r2SCAN run on orthorhombic Ca2NiSi3 (#59) finished: average energy of a set of vacancies = 1.25 eV
r2SCAN run on monoclinic Na2ZnSiO4 (#7) finished: self-trapping energy for holes = 0.57 eV, ε_STH − ε_VBM = 1.70 eV
r2SCAN run on tetragonal MgCoGa2 (#139) finished: mass density = 6.48 g/cm3, cohesive energy = 3.02 eV per atom, Fermi-level density of states = 0.41 per eV per atom
PBE0 run on monoclinic InAl(PO4)2 (#12) finished: calculated Eg = 5.90 eV
r2SCAN run on V4HgC2 (P-3m1) finished: formation energy from the elements = -0.42 eV per atom
HSE06+D3 run on triclinic BiInF8 (#2) finished: magnetic moment per atom = 0.00 μB/atom
HSE06 run on tetragonal Ba2InAlO5 (#139) finished: calculated minimum direct energy gap = 4.41 eV, mass density = 5.97 g/cm3, E_hull (compound itself excluded from the hull) = 26 meV atom⁻¹
HSE06 run on triclinic Pb2TiOF6 (#1) finished: calculated minimum direct energy gap = 5.44 eV, bandgap calculated with spin–orbit coupling (SOC) = 5.29 eV
r2SCANh run on triclinic Cd8GaP15 (#1) finished: cell volume per atom = 23.5 Å³/atom
r2SCAN run on tetragonal V2CuAl5 (#123) finished: bulk elastic modulus = 128 GPa
PBEsol run on monoclinic SrMgCdP2(100) surface (#12) finished: surface energy = 0.67 J/m²
r2SCAN, against HSE06's band edges run on CuTaS3 (Pnma), interstitial H finished: H⁺ interstitial formation energy at the valence band edge = 0.44 eV
an optimally tuned hybrid with spin-orbit coupling run on orthorhombic ScH2I (#54) finished: calculated Eg = 2.43 eV
r2SCAN+rVV10 run on hexagonal CsTi12B6O6N6 (#189) finished: E_hull (compound itself excluded from the hull) = 36 meV atom⁻¹, Fermi-level density of states = 0.22 per eV per atom
HSE06 run on Ca3AlV12O32 (P1) finished: cell volume per atom = 13.4 Å³/atom
r2SCAN+U+rVV10 run on monoclinic Cu(HSO4)2(11-2) surface (#14) (remark: perhaps lowered by a distortion) finished: surface energy = 0.46 J/m²